First-principles data

## Ag at the Σ3 STGB (boundary plane (111), tilt axis [1-10]) in bcc W, substituting for W, 5.75 solute atoms per nm²
DFT (r2SCAN) results
shortest Ag-W distance: 2.90 Å
Bader charge of the Ag solute: -0.44 e
expansion normal to the boundary, relative to the clean one: 0.00 Å